Simulation summary

We ran PET-OMat-S (machine-learned potential) on ordered BaZr0.5Ti0.5S3 (P-3m1, no. 164) (-3.6% (11-20) biaxial strain, out-of-plane dimension fixed) and found that its E(ε) − E(0) is 19.65 meV per atom and its mean in-plane stress (negative in compression) is -3.913 GPa.